crystal	case	functional	remark	distance from the Se atom to its nearest neighbour, Hf (charge -1) [Å]	displacement of the Se atom from the lattice site (charge -1) [Å]	distance from the Se atom to its nearest neighbour, Hf (charge -2) [Å]	displacement of the Se atom from the lattice site (charge -2) [Å]	distance from the Se atom to its nearest neighbour, Hf (charge -3) [Å]	displacement of the Se atom from the lattice site (charge -3) [Å]
ferroelectric orthorhombic HfO2	Se_{O}, 4a site, nearest neighbours 3 Hf + 1 O, d_avg = 2.21 Å	DD-RSH-CAM	this charge state isn't settled	2.46	0.45	2.47	0.42	2.50	0.46